ωB97M-V/SMD//B3LYP-D4 run on hydrolytic cleavage in water, aided by HF, of the silicon–fluorine bond of fluorinated SiO₂ modeled as a Si(OSiH₃)₂(OH)–F cluster, 3 further explicit waters, etchant at 1 mol/L, associative path (remark: this method missed its lab check) finished: Gibbs energy of the reactant complex relative to the separated reactants (25 °C) = 28.0 kJ/mol, Gibbs energy of the first transition state relative to the separated reactants (Si-O forms, 25 °C) = 50.8 kJ/mol, Gibbs energy of the first intermediate relative to the separated reactants (adduct, 25 °C) = 38.6 kJ/mol, Gibbs energy of the second intermediate relative to the separated reactants (adduct, 25 °C) = 62.7 kJ/mol, Gibbs energy of the third transition state relative to the separated reactants (Si-F breaks and H transfer, 25 °C) = 75.7 kJ/mol, Gibbs energy of the product complex relative to the separated reactants (25 °C) = 36.2 kJ/mol
rev-vdW-DF2//r2SCAN+rVV10 run on amorphous InGaZnO4 with 6.9 OH per nm², reaction O-H* + SiCl4 → O-SiCl3* + HCl (first ligand exchange), 1.16 nm² cell (remark: not checked against measurements; one patch of a glass that a learned potential made) finished: adsorption energy before reaction (negative if bound) = -0.91 eV, reaction energy (from the separated reactants to the separated products) = -0.82 eV, reaction energy (from the separated reactants to the adsorbed products, before desorption) = -1.10 eV, desorption energy of the gaseous product = 0.28 eV
r2SCAN molecular dynamics run on C (#227), primary C recoil, bonded to 4 C, 184-atom cell at 0 K, kicked along [-1 -0.52 -0.09], 43° from pointing at a bonded neighbour, on a line that passes 0.8 Å from the C atom 2.4 Å ahead (remark: not checked against measurements) finished: threshold displacement energy (for any lasting damage) = 37.4 eV, threshold displacement energy (for a Frenkel pair, not necessarily of the struck atom) = 41.0 eV
r2SCAN run on a-InGaZnO (In:Ga:Zn = 3:1:2), Ga atom (bonded to 5 O; 2.38 Å from the defect) at an O vacancy (charge 0; the missing O was bonded to 2 In and 1 Ga; nearest metals In at 1.7 Å, In at 2.3 Å, Ga at 2.4 Å, Ga at 3.1 Å and Zn at 3.5 Å) (remark: such values missed their lab check; a learned potential made the glass; it may ionize in a larger cell) finished: quadrupole coupling C_Q of ⁷¹Ga = 20.2 MHz, field-gradient asymmetry η = 0.77
harmonic transition-state theory on RPBE//rev-vdW-DF2 run on the reaction SiF* + H* → HF* + Si* on Rh(111) finished: log10 of the forward rate constant in s⁻¹ (200 °C, per site at unit coverages) = -10.8, log10 of the forward rate constant in s⁻¹ (300 °C, per site at unit coverages) = -6.5, log10 of the forward rate constant in s⁻¹ (400 °C, per site at unit coverages) = -3.5, log10 of the backward rate constant in s⁻¹ (300 °C, per site at unit coverages) = 8.1
DD-PBE0 on HSE06 geometries run on c-Si, platinum-oxygen pair (Pt(Si)–Oᵢ), charge -1, spin 1/2, about Cs symmetry, nucleus: Si with 1 Pt at 2.29 Å and 3 Si at 2.32 to 2.40 Å, 2.29 Å from the atom with the most spin (remark: sensitive to the k-mesh) finished: net spin on the atom (in its Voronoi cell) = 0.027 electrons
r2SCAN ΔSCF on r2SCAN+rVV10 geometries run on AlN(101̄0) with one NH₂ adsorbed at each top-layer Al site and one H at each top-layer N site, Cl atom (bonded to Hf; one of 4 alike) of intact adsorbed HfCl4, coverage 1.08 per nm² (remark: not checked against measurements) finished: core-level Cl 2p3/2 binding-energy shift (relative to Cl bonded to Hf in gaseous HfCl4) = -3.65 eV, initial-state part of the Cl 2p3/2 shift (relative to Cl bonded to Hf in gaseous HfCl4) = -2.64 eV, final-state (screening) part of the Cl 2p3/2 shift (relative to Cl bonded to Hf in gaseous HfCl4) = -1.01 eV
LDA run on AbA-BcB-AbA-BcB-stacked 4-layer WSe₂, sites lettered from the bottom, anions in capitals, in an applied vertical field D/ε0, positive upward, atoms held fixed, steps are vacuum above minus below, without the applied field's own drop (remark: not checked against measurements) finished: electrostatic potential step at -2 V/nm = -4569.2 mV, electrostatic potential step at -1 V/nm = -2317.3 mV, electrostatic potential step at -0.4 V/nm = -967.5 mV, electrostatic potential step at 0 V/nm = -67.3 mV, electrostatic potential step at 0.4 V/nm = 832.8 mV, electrostatic potential step at 1 V/nm = 2181.5 mV